Task: estimate the LDA result for Au3Sn (space group P-6m2, #187) (at 5 gigapascals).
Answer: volume strain εV -3.401 %

Q: What does GGA-PBEsol give for NbAl2 (space group I4/mmm, #139) (at 9 gigapascals)?
A: The volume strain εV is -5.929 %.

Q: What does GGA-PBE give for Na2SeO (space group P-6m2, #187) (at 10 gigapascals)?
A: The volume strain εV is -20.41 %.

Task: estimate the GGA-PBEsol result for Ni3AgCuIn (space group P-6m2, #187) (at 2.5 gigapascals).
Answer: volume strain εV -1.508 %

Q: What does r²SCAN give for Au2In (space group P63/mmc, #194) (at 15 gigapascals)?
A: The volume strain εV is -9.384 %.

Task: estimate the GGA-PBEsol result for InAl3N4 (space group P3m1, #156) (at 10 gigapascals).
Answer: volume strain εV -4.903 %

Task: estimate the GGA-PBEsol result for Cu2HfVO4 (space group P4/mmm) (at 16 GPa).
Answer: volume strain εV -6.222 %

Q: What does GGA-PBEsol give for LaMnPS (space group P4/nmm, #129) (at 4 gigapascals)?
A: The volume strain εV is -3.245 %.

Task: estimate the LDA result for KTlTeCl6 (space group P42/mmc, #131) (at 4.5 gigapascals).
Answer: volume strain εV -11.24 %

Q: What does GGA-PBEsol give for Ge2Sn3Si3 (space group R3m, #160) (at 1.5 gigapascals)?
A: The volume strain εV is -2.253 %.

Task: estimate the rev-vdW-DF2 result for PtSnWSe6 (space group P3m1, #156) (at 1 gigapascals).
Answer: volume strain εV -2.700 %

Q: What does GGA-PBEsol give for NbP (space group I41md, #109) (at 7.5 gigapascals)?
A: The volume strain εV is -3.434 %.

Q: What does GGA-PBEsol give for alpha-MoSi2 (space group I4/mmm, #139) (at 16 gigapascals)?
A: The volume strain εV is -6.152 %.

Q: What does GGA-PBE give for CuInO2 (space group P4mm, #99) (at 12 gigapascals) (remark: doubtful)?
A: The volume strain εV is -14.38 %.

Task: estimate the GGA-PBEsol result for KNaFeF4 (space group I4mm, #107) (at 12 gigapascals).
Answer: volume strain εV -15.66 %

Q: What does GGA-PBE give for In5P4As (space group I-4, #82) (at 6 gigapascals)?
A: The volume strain εV is -8.084 %.